[PBEsol] delta-Al₃Pd₂ (P3̄m1): formation energy = -0.8 eV per atom
[LDA] Ag2AlGaS4 (I-4) (remark: doubtful: it includes the strain energy of another functional's geometry): formation energy = -0.7 eV per atom
[PET-MAD-S 1.6 (machine-learned potential)] MgSrC₄ (Cmmm): formation energy = 0.1 eV per atom
[optB88-vdW] ordered Cs₀.₅K₂.₅Bi (P3m1) (remark: doubtful: it includes the strain energy of another functional's geometry): formation energy = -0.5 eV per atom
[rVV10] InSbS₃ (Cmc2₁): formation energy = -0.5 eV per atom
[LDA] ordered NaTa₀.₅Nb₂.₅O₈ (P1) (remark: doubtful: it includes the strain energy of another functional's geometry): formation energy = -3.0 eV per atom
[PET-OMat-S (machine-learned potential)] ZrPd5As (P4/mmm): formation energy = -0.6 eV per atom
[LDA] Ge2BiSbSe5 (R3m): formation energy = -0.2 eV per atom